Simulation summary

Hf2CN [Pmmn] (-2.4% biaxial strain in the (100) plane, other dimensions held) was studied in PET-MAD-S 1.6 (machine-learned potential), where its strain energy Es equals 24.81 meV atom⁻¹ and its mean in-plane stress (negative in compression) equals -14.48 GPa.

CdSnO₃ [C2/m] (-1.2% (001) biaxial strain) was studied in MACE-MPA-0 (machine-learned potential), where its strain energy Es equals 1.774 meV atom⁻¹ and its mean in-plane stress (negative in compression) equals -1.576 GPa.

GaB₁₂C₂ [R3̄m] (+2.4% axial strain in the [0001] direction) was studied in MACE-MPA-0 (machine-learned potential), where its strain energy Es equals 5.625 meV atom⁻¹ and its σ_uniaxial (tensile > 0) equals 9.460 GPa.

Within GFN1-xTB (tight binding), ordered Sn₀.₈₇₅Si₀.₁₂₅ [P3m1] (+1.5% (101̄0) biaxial strain, out-of-plane dimension fixed) is found to have a strain energy Es of 5.730 meV atom⁻¹ and a mean in-plane stress (negative in compression) of 1.842 GPa.

hexagonal-diamond Ge [P63/mmc] (+0.8% uniaxial strain along [11-20]) was studied in AM05, where its strain energy Es equals 0.558 meV atom⁻¹ and its σ_uniaxial (tensile > 0) equals 0.907 GPa.

Within DFT (PBEsol), AgIn [P6̄m2] (+3% (0001) biaxial strain) (remark: doubtful) is found to have a strain energy Es of 10.76 meV atom⁻¹.

Within MACE-MPA-0 (machine-learned potential), Sr3CuFe2O6 [P4/mmm] (+1.5% uniaxial strain along [100]) is found to have a strain energy Es of 1.362 meV atom⁻¹ and a σ_uniaxial (tensile > 0) of 2.025 GPa.

Within DFT-LDA, GeSiO4 [Cmmm] (+2% uniaxial strain along [100]) is found to have a strain energy Es of 4.992 meV atom⁻¹ and a σ_uniaxial (tensile > 0) of 9.735 GPa.

Te₂As₂S [C2/m] (+2.4% (100) biaxial strain, out-of-plane dimension fixed) was studied in PET-OMat-S+D3(BJ) (machine-learned potential), where its strain energy Es equals 8.560 meV atom⁻¹ and its mean in-plane stress (negative in compression) equals 2.094 GPa.

Within DFT (PBEsol), In3Ga3PAs5 [Pmm2] (+1.5% uniaxial strain along [001], other dimensions held) is found to have a strain energy Es of 1.571 meV atom⁻¹ and a σ_uniaxial (tensile > 0) of 1.419 GPa.

Within PET-OMat-S (machine-learned potential), Ag₉InSn₂ [P6̄m2] (+2.4% (112̄0) biaxial strain, out-of-plane dimension fixed) is found to have a strain energy Es of 9.982 meV atom⁻¹ and a mean in-plane stress (negative in compression) of 3.143 GPa.

Within PET-MAD-S 1.6 (machine-learned potential), Sr₂ZrSnO₆ [I4/m] (+1.5% (001) biaxial strain, out-of-plane dimension fixed) is found to have a strain energy Es of 6.304 meV atom⁻¹ and a mean in-plane stress (negative in compression) of 4.807 GPa.